Task: estimate the r²SCAN result for v(Si)–P(Si) in 4H-silicon carbide (remark: P_Si–v_Si(+1) can rearrange into a lower defect; P_Si–v_Si can rearrange into a lower defect).
Answer: transition level ε(+1/0) measured from the VBM 0.44 eV

Task: estimate the r2SCAN+rVV10 with HSE06 band edges result for Al(Mg) in tetragonal Mg2Cd3TeS4 in I-4m2.
Answer: transition level ε(+1/0) measured from the VBM 1.73 eV and transition level ε(+1/0) measured down from the CBM 0.04 eV

Task: estimate the r2SCAN+rVV10 with HSE06 band edges result for Li on Sr's site in SrAl2Se4 in Cccm (remark: further charges may be stable).
Answer: transition level ε(0/−1) measured from the VBM 0.61 eV and transition level ε(0/−1) measured down from the CBM 3.49 eV

Q: What does r2SCAN with HSE06 band edges give for interstitial Cu in Nb2O2(SO4)3 in Pna21 (remark: further charges may be stable)?
A: The transition level ε(+3/+2) measured from the VBM is 0.30 eV, the transition level ε(+3/+2) measured down from the CBM is 4.45 eV, the transition level ε(+2/+1) measured from the VBM is 2.36 eV and the transition level ε(+2/+1) measured down from the CBM is 2.39 eV.

Q: What does HSE06 give for Al(Si) in monoclinic SrSi7N10 in Pc (2a site at (0.1, 0.38, 0.36)) (remark: further charges may be stable)?
A: The transition level ε(0/−1) measured from the VBM is 0.94 eV and the transition level ε(0/−1) measured down from the CBM is 4.38 eV.

Task: estimate the r2SCAN+rVV10 with HSE06 band edges result for v(Zn) in monoclinic ordered Cd0.5Zn0.5Te in Cm (2a site at (0.49, 0, 0.49)).
Answer: transition level ε(+2/0) measured from the VBM 0.01 eV, transition level ε(+2/0) measured down from the CBM 1.83 eV, transition level ε(−1/−2) measured from the VBM 0.62 eV and transition level ε(−1/−2) measured down from the CBM 1.22 eV

Task: estimate the r²SCAN result for Cu(i)–Mg(Hf) in monoclinic hafnium oxide.
Answer: transition level ε(+1/0) measured from the VBM 0.85 eV, transition level ε(0/−1) measured from the VBM 2.41 eV and transition level ε(−1/−3) measured from the VBM 4.47 eV

Q: What does HSE06 give for Mg(Ga) in monoclinic gallium tin sulfide (Ga4SnS7) in Pc (2a site at (0.5, 0.07, 0.0))?
A: The transition level ε(+1/0) measured from the VBM is 0.64 eV, the transition level ε(+1/0) measured down from the CBM is 2.60 eV, the transition level ε(0/−1) measured from the VBM is 0.66 eV and the transition level ε(0/−1) measured down from the CBM is 2.58 eV.

Q: What does HSE06 give for Li(Zn) in orthorhombic barium zinc antimonide (Ba2ZnSb2) in Ibam?
A: The transition level ε(0/−1) measured from the VBM is 0.02 eV and the transition level ε(0/−1) measured down from the CBM is 0.78 eV.

Task: estimate the HSE06 result for Cu on Zn's site in 6H-ZnS in P63mc (site 2b at 1/3 2/3 0.83).
Answer: transition level ε(0/−1) measured from the VBM 1.05 eV and transition level ε(0/−1) measured down from the CBM 2.35 eV
Measurements on ZnS (phase not stated) find a defect level above the valence band of 1.2 eV (for Cu, acceptor, approximate) and a defect level above the valence band of 1250 meV (for Cu, acceptor).

Q: What does r2SCAN+rVV10 with HSE06 band edges give for Mg(Cu) in monoclinic copper zirconium telluride (Cu2ZrTe3) in C2/m (atomic position 4i: 0.05, 0, 0.15)?
A: The transition level ε(+1/0) measured from the VBM is 0.24 eV and the transition level ε(+1/0) measured down from the CBM is 0.06 eV.

Q: What does HSE06 give for Ru(i) in hexagonal lithium magnesium ruthenium hydride (LiMg2RuH7) in P6_3/mmc?
A: The transition level ε(−3/−4) measured from the VBM is 3.92 eV and the transition level ε(−3/−4) measured down from the CBM is 0.62 eV.

Task: estimate the HSE06 result for C on O's site in Sr4Cu2O7 in P21/c (site 4e at 0.0 0.51 0.77) (remark: further charges may be stable).
Answer: transition level ε(+2/+1) measured from the VBM 0.77 eV and transition level ε(+2/+1) measured down from the CBM 1.40 eV

Q: What does r2SCAN with HSE06 band edges give for Al(Sn) in stannite copper cadmium tin selenide?
A: The transition level ε(0/−1) measured from the VBM is 0.04 eV and the transition level ε(0/−1) measured down from the CBM is 0.57 eV.

Q: What does HSE06 give for Ta(i) in cubic cadmium sulfide in F-43m (remark: further charges may be stable)?
A: The transition level ε(+2/+1) measured from the VBM is 1.87 eV and the transition level ε(+2/+1) measured down from the CBM is 0.24 eV.

Task: estimate the r2SCAN with HSE06 band edges result for v(Cu) in tetragonal Sr2CuGaO3S in P4/nmm.
Answer: transition level ε(0/−1) measured from the VBM 0.10 eV and transition level ε(0/−1) measured down from the CBM 1.96 eV

Task: estimate the r2SCAN+rVV10 with HSE06 band edges result for F(Te) in tetragonal Cu2MgGeTe4 in I-42m.
Answer: transition level ε(+1/−1) measured from the VBM 0.25 eV and transition level ε(+1/−1) measured down from the CBM 0.63 eV

Task: estimate the HSE06 result for N(O) in tetragonal Ge3O4 in P4_2/mbc (8h position, fractional coordinates 0.1, 0.62, 0) (remark: further charges may be stable).
Answer: transition level ε(0/−1) measured from the VBM 0.59 eV and transition level ε(0/−1) measured down from the CBM 2.59 eV

Task: estimate the HSE06 result for S(As) in orthorhombic silicon diarsenide (4h position, fractional coordinates 0.05, 0.89, 0.5) (remark: further charges may be stable).
Answer: transition level ε(+1/−1) measured from the VBM 1.44 eV and transition level ε(+1/−1) measured down from the CBM 0.06 eV

Q: What does HSE06 give for Mo on Y's site in Y2Mo3O12 in P-421m?
A: The transition level ε(+3/+2) measured from the VBM is 1.00 eV, the transition level ε(+3/+2) measured down from the CBM is 4.03 eV, the transition level ε(+2/+1) measured from the VBM is 1.83 eV, the transition level ε(+2/+1) measured down from the CBM is 3.19 eV, the transition level ε(+1/0) measured from the VBM is 3.75 eV and the transition level ε(+1/0) measured down from the CBM is 1.28 eV.

Q: What does HSE06 give for N(O) in scheelite-type lanthanum arsenate?
A: The transition level ε(+3/+2) measured from the VBM is 1.31 eV, the transition level ε(+3/+2) measured down from the CBM is 4.96 eV, the transition level ε(0/−1) measured from the VBM is 2.79 eV and the transition level ε(0/−1) measured down from the CBM is 3.48 eV.

Q: What does DD-RSH-CAM give for W on Nb's site in Li3NbO4 in I-43m?
A: The transition level ε(+1/0) measured from the VBM is 5.08 eV, the transition level ε(+1/0) measured down from the CBM is 2.29 eV, the transition level ε(0/−1) measured from the VBM is 6.04 eV and the transition level ε(0/−1) measured down from the CBM is 1.33 eV.

Q: What does r2SCAN with HSE06 band edges give for v(O) in hexagonal barium aluminate (BaAl2O4) in P6_322 (crystallographic site 2c: x/a = 1/3, y/b = 2/3, z/c = 0.25) (remark: further charges may be stable; The perfect crystal gains by a distortion that a defect or a carrier set off in another calculation, so it is probably unstable at 0 K, and these numbers are for the undistorted form)?
A: The transition level ε(+2/+1) measured from the VBM is 2.71 eV, the transition level ε(+2/+1) measured down from the CBM is 2.90 eV, the transition level ε(+1/0) measured from the VBM is 3.24 eV and the transition level ε(+1/0) measured down from the CBM is 2.37 eV.

Q: What does r2SCAN+rVV10 with HSE06 band edges give for H(i) in cubic ordered AlSb0.25As0.75 in P-43m?
A: The transition level ε(+1/−1) measured from the VBM is 0.63 eV and the transition level ε(+1/−1) measured down from the CBM is 0.72 eV.